First-principles data

* copper (Cu) [Fm-3m], kink in the step along [011] on the (100) surface, using the kinked (11 -2 1) surface without reconstruction, kink separation 7.6 Å, terraces of width 9.3 Å: LDA on rescaled PBEsol geometries (remark: the same calculation in r2SCAN+rVV10 missed its lab check; not converged with the slab's thickness or the k-mesh) inverse linear density of thermal kinks estimated at 25 °C with no kink–kink interaction 44 nm, inverse linear density of thermal kinks estimated at 200 °C with no kink–kink interaction 5.3 nm
* Ru [P63/mmc], kink in the close-packed steps (A and B in turn) on the (0001) surface, unreconstructed, from the vicinal (-1 4 -3 25) surface with kinks 9.4 Å apart and terraces 8.3 Å wide, mean of the A and B steps: r2SCAN+rVV10 on rescaled PBEsol geometries (remark: this method missed its lab check) inverse linear density of thermal kinks estimated at 25 °C with no kink–kink interaction 36000 nm